formula	symmetry	lab value	functional	remark	static k value
defect chalcopyrite CdGa$_2$Se$_4$	-	static permittivity = 8.2 (along c)	GGA-PBE	-	11.1
Ca2ZnN2	I4/mmm	-	GGA-PBEsol	doubtful	15.5
tetragonal CeSnO$_4$	I4$_1$/amd, tetragonal	-	GGA-PBE	-	37.6
rhombohedral GeTiO$_3$	R$\bar{3}$, rhombohedral	-	GGA-PBEsol	-	28.2
rhombohedral YAlO$_3$	R$\bar{3}$c, rhombohedral	YAlO3 (Pnma): static permittivity = 16 (298 K)	GGA-PBEsol	-	56.5
orthorhombic K$_2$Se$_3$	Cmc2$_1$, orthorhombic	-	r2SCAN+D3(BJ)	doubtful	8.6
tetragonal In$_2$Te$_5$	I4/m, tetragonal	-	GGA-PBEsol	doubtful	24.6
scheelite-type CaSeO$_4$	-	-	GGA-PBE	-	11.4
orthorhombic Na$_3$P$_2$NO$_6$	Imm2, orthorhombic	-	GGA-PBEsol	-	6.7
tetragonal KNa$_5$Au$_2$O$_2$	I4/mmm, tetragonal	-	GGA-PBEsol	doubtful	11.9
tetragonal MgHgS$_2$	P$\bar{4}$m2, tetragonal	-	GGA-PBEsol	doubtful	12.1
rhombohedral ScInGa$_2$O$_6$	R3, rhombohedral	-	GGA-PBEsol	-	16.2
trigonal Mg$_3$ZnGe$_2$O$_8$	P$\bar{3}$m1, trigonal	-	GGA-PBEsol	-	10.3
MgGeTi2O6	R3	-	GGA-PBEsol	-	87.7
orthorhombic HfGeO$_4$	Cmmm, orthorhombic	-	GGA-PBE	doubtful	21.9
cubic Zn$_4$TeS$_3$	P$\bar{4}$3m, cubic	-	GGA-PBE	doubtful	10.5
cubic Na$_3$AgO	Pm$\bar{3}$m, cubic	-	GGA-PBEsol	doubtful	15.7
Sc2AlInN4	Cm	-	GGA-PBEsol	-	41.2
In2C3N6	R-3c	-	GGA-PBEsol	-	9.5
monoclinic LuCl$_3$	C2/m, monoclinic	-	PBE+D3(BJ)	-	5.7
tetragonal Rb$_2$BrI	P4/mmm, tetragonal	-	GGA-PBEsol	-	8.3
Sc2TiSiO7	Cm	-	GGA-PBEsol	-	12.2
hexagonal CaReH$_9$	P6$_3$/mmc, hexagonal	-	GGA-PBE	-	27.4
ScAlO3	R3c	-	GGA-PBEsol	-	15.4